Calculations on the reaction CH2NH2* → CH2NH* + H* on Ru(10-11) with RPBE//rev-vdW-DF2 (remark: not checked against measurements) yield a surface reaction energy ΔE, each adsorbate in its own cell of -0.44 eV.

With optB88-vdW//rev-vdW-DF2, we obtain for the reaction SiIN(C(CH3)(NCH(CH3)2))(CH(CH3)2)* → SiN(C(CH3)(NCH(CH3)2))(CH(CH3)2)* + I* on Ni-terminated δ-Ni2Si(100) (axes b < a < c) (remark: not checked against measurements; the surface itself rearranges) a surface reaction energy ΔE, each adsorbate in its own cell of -0.67 eV.

With optB88-vdW//r²SCAN+rVV10, we obtain for the reaction O-H* + HfCp2Cl2 → O-Hf(C5H5)2Cl* + HCl (HfCp2Cl2 = dichlorobis(cyclopentadienyl)hafnium) on methylated amorphous SiO2 (a model of SiOCH), with 2.8 Si-CH3 and 1.4 OH per nm² (1.45 nm² cell) (remark: not checked against measurements; one patch of a glass that a learned potential made; the slab may have a lower form) an energy change of reaction from isolated reactants to adsorbed products of -0.81 eV, a reaction energy from the separated reactants to the separated products of -0.31 eV, a ΔE_rxn (separated reactants → separated products, surface annealed) of -0.49 eV and a ΔE_des (gaseous product) of 0.50 eV.

With r²SCAN+rVV10//rev-vdW-DF2, we obtain for the reaction Al(N(CH3)2)2* + TiCl4* → Al(N(CH3)2)2Cl* + TiCl3* on Al-terminated Al3Ti(110) (remark: this method puts whole depositions too far uphill; may include the slab's own magnetism) a surface reaction energy ΔE, each adsorbate in its own cell of -0.06 eV.